compound, system, method, remark, "Gibbs energy of the seventh transition state relative to the separated reactants (Si-N breaks, 25 °C) [kJ/mol]", Gibbs energy of the product complex relative to the separated reactants (25 °C) [kJ/mol]
"Si-N bond breaking by acid hydrolysis (H3O⁺ in water, Si3N4 cluster model Si(NH2)3-NHSiH3)", "associative attack at 1 molar etchant, with 3 more water molecules included explicitly", r²SCAN-D4/SMD//B3LYP-D4, this method missed its lab check, -58.0, -120.3